## PtCuAl4 (space group R-3m), (11-20) surface, 8.2 Å film
optB88-vdW results
work function: 4.71 eV

## NiSi (space group No. 59), (010) facet, slab thickness = 11.5 Å
vdW-DF2 results
work function: 4.70 eV
experiment: NiSi (Pnma): work function 4.7 eV

## hexagonal MoP, (11-20) facet, slab thickness = 9.6 Å
PBEsol results
work function: 4.63 eV

## Cu3Au-type Rh3Hf, (111) facet, slab thickness = 4.5 Å
AM05 results
work function: 4.33 eV

## TiAl2 (space group Cmmm), (100) surface, 9.8 Å film
LDA results
work function: 4.40 eV

## NbSiC2 (space group R3m), (11-20) surface, 9.6 Å film
r2SCAN results
work function: 3.93 eV

## GaPd2Sb (space group No. 31), (100) facet, slab thickness = 7.4 Å
PBEsol results
work function: 4.63 eV

## TiMoCo2Si2 (space group Pmc21), (010) surface, 13.8 Å film
PBEsol results
work function: 4.04 eV